Calculated properties

Task: estimate the PBEsol on r²SCAN+rVV10 geometries result for a shorted capacitor of polar (Pca21) HfO2 (001) between Mo(110) electrodes (8 cation planes thick, bcc Mo strained to fit the film, abrupt single-domain model, polarization counted from cubic fluorite, with 1/2 O added and 1/2 H added for each outermost cation at its top interface, polarized toward the top interface) (remark: not checked against measurements).
Answer: out-of-plane electric field E_film (negative if opposed to the polarization P) -0.5 MV/cm

Task: estimate the r²SCAN+rVV10//rev-vdW-DF2 result for the reaction WF6* + Zn* → WF5* + ZnF* on W(110) (remark: the same calculation in rev-vdW-DF2 missed its lab check; an adsorbed state has a lower form, perhaps behind a barrier; only an estimate, as no saddle converged; further bonds break past the saddle; the top lies below the separated reactants or products).
Answer: Ea relative to separately adsorbed reactants -0.04 eV

Q: What does r2SCAN meta-GGA give for an O atom (neighbours Ga at 1.80 Å (which has 4 O), In at 2.15 Å (6 O), In at 2.22 Å (6 O); 2.6 Å from the defect) at an O vacancy (charge 0; the missing O was bonded to 1 In, 2 Ga and 1 Zn; nearest metals Ga at 1.8 Å, In at 1.8 Å, Zn at 2.5 Å, Ga at 2.5 Å and Ga at 3.5 Å) in a-In–Ga–Zn–O with cation ratio In:Ga:Zn = 3:2:1 (remark: such values missed their lab check; a learned potential made the glass)?
A: The C_Q (e²qQ/h) of ¹⁷O is 5.44 MHz and the asymmetry parameter of the nuclear quadrupole interaction is 0.84.

Task: estimate the rev-vdW-DF2 on r²SCAN+rVV10 geometries result for the reaction Si-O + H2S → Si-SH + H-O of one molecule with one Si-O bond in Si22C22O33H66 model of organosilicate glass (SiCOH) with a methyl-to-silicon ratio of 1 (for one representative 1.63 Å Si–O bond, attacked Si coordinated by 3 O and 1 C, leaving O by 2 Si, Si–O–Si angle 133°) (remark: the same calculation in r2SCAN+rVV10 missed its lab check on reaction energies; the glass is a bond-switching model).
Answer: reaction energy ΔE referenced to the isolated molecule and the bare glass, negative if favorable 0.80 eV